Simulation summary

formula & space group & system & functional & remark & maximum zone-center phonon frequency (no LO-TO splitting) [cm-1] \\
\hline
Mg2TaCu & I4/mmm & - & EAM (force field) & without LO-TO splitting & 326 \\
NaCaBi & F-43m & - & LDA & without LO-TO splitting & 170 \\
B$_{2}$NSb & R3m & - & GGA-PBEsol & without LO-TO splitting & 1085 \\
MgWS$_{4}$ & P2/c & -3% (100) biaxial strain & GGA-PBEsol & without LO-TO splitting & 454 \\